Simulation summary

We ran MACE-MPA-0+D3(BJ) (machine-learned potential) on YVO4 (I41/amd) (+4.5% shear strain between [001] and [100]) and found that its energy relative to the unstrained cell is 3.432 meV/atom and its shear stress is 1.758 GPa.

When Ba₃CdN₂O (P4/mmm) is calculated with SevenNet-0 (machine-learned potential), the shear modulus (Hill average) is 23.11 GPa, the Young's modulus (Hill average) is 60.09 GPa, the elastic constant C11 is 69.28 GPa, the elastic constant C12 is 32.06 GPa, the elastic constant C13 is 38.23 GPa and the elastic constant C33 is 107.1 GPa.

When Y₂CuAl (Fm3̄m) is calculated with r2SCAN meta-GGA, the density of states within about 0.2 eV of the Fermi level is 0.667 states/eV per atom and the mean Fermi velocity is 3.220 10⁵ m/s.

When ZrTiSn2S2Se6 (Cm) is calculated with r2SCAN+D3(BJ) (remark: doubtful), the electron effective mass is 0.68 m_e.

We ran DFT (PBEsol) on Cs2Sb2STe3 (P1) and found that its hole mass (harmonic mean over directions) is 1.370 m_e, its shear modulus (Hill average) is 4.99 GPa, its Young's modulus (Hill average) is 12.95 GPa, its highest zone-centre vibration of the computed cell is 336.7 cm⁻¹, its Poisson's ratio (Hill average) is 0.297 and its longitudinal speed of sound in a polycrystal is 1.937 km/s.

When IrAg₂Co₃ (P2/m) is calculated with DFT (PBEsol), the lowest optical phonon at the zone centre (negative if imaginary) is 48.81 cm⁻¹.

When MnNiIrPt (Pmmm) is calculated with HSE06 hybrid DFT (remark: doubtful; without LO-TO splitting), the highest zone-center phonon is 252 cm-1.

We ran HISS on TiTaMg₂ (P4/mmm) and found that its magnetic moment is 0.30 μB/atom.